Simulation summary

Compound	Space group	Case	Theory	Remark	Result	experiment
Sc4AuAg2Cd	R-3m	-	HSE06	-	incompressibility 87 GPa	-
Zn8S6TeSe	Pm	-	Stillinger-Weber (force field)	without LO-TO splitting	maximum zone-center phonon frequency (no LO-TO splitting) 454 cm-1	-
IrPtNi2Al4	R-3m	-	HISS+SOC	-	DOS within ~0.2 eV of EF 0.280 states/eV per atom	-
MgZn5S3Te3	P3m1	+1.5% uniaxial deformation along [11-20]	GLLB-SC	-	hole effective mass mh* harmonically averaged over directions 0.303 m_e	-
KAu2P	I-42d	-1.5% (001) biaxial strain	PBEsol	-	hole effective mass mh* harmonically averaged over directions 0.149 m_e; strain-induced change in total energy 1.249 meV atom⁻¹; mean in-plane stress σ∥ (positive = tensile) -0.442 GPa	-
NiCu4Al2	R-3m	-	HSE06	-	DOS within ~0.2 eV of EF 0.251 states/eV per atom	-
Ta8In	I4/mmm	-	r²SCAN	-	mass density 15.58 g/cm^3; mean distance to the closest neighbouring atom 2.837 Å; cell parameter a 9.876 Å; unit cell dimension c 3.414 Å; mean Ta-site bond distance (CN = 12) 3.017 Å	-
InAl5NAs5	Pmm2	-	PBEsol	-	average electron effective mass 0.14 m_e	-
Hf2TiS6	P-31m	-	HSEsol	-	calculated band gap Eg 1.30 eV	-
B1 BaS	-	-	HSE06	-	calculated minimum direct band gap 3.263 eV; G_VRH 25.90 GPa; Hill Young's modulus EH 65.00 GPa; second-order elastic constant C11 95.59 GPa; second-order elastic constant C12 18.42 GPa; second-order elastic constant C44 19.74 GPa	smallest direct gap = 3.94 eV (NaCl type, single crystal, 2 K, direct gap at X point)
MnH2	I4/mmm	at 5 GPa	PBEsol+SOC	not the ground state	net magnetic moment μ 0.00 μB/atom	-
Hg2Sn2S3Te	P4mm	-	r²SCAN	-	DOS within ~0.2 eV of EF 0.305 states/eV per atom	-
MnRhNiGa	Pmmm	-	LDA	-	incompressibility 213 GPa	-
Ti3W2Rh	I4/mmm	I4/mmm atomic arrangement with 56% mixed pairs	LDA	doubtful: it includes the strain energy of another functional's geometry	total-energy difference E − E(ordered P4/mmm) -1.137 meV atom⁻¹	-
K2TeBr4I2	C2/m	-	HSE06	-	cell parameter a 13.67 Å; cell length b 7.790 Å; unit cell dimension c 8.025 Å; mass density 3.653 g/cm^3; mean distance to the closest neighbouring atom 2.920 Å; angle β between the conventional lattice vectors a and c 124.0 °	-
Nb2MoO6	P3	-	r2SCAN-L	doubtful: it includes the strain energy of another functional's geometry	energy measured from that of the P-31m ordering with an unlike-pair fraction of 67% -52.30 meV atom⁻¹	-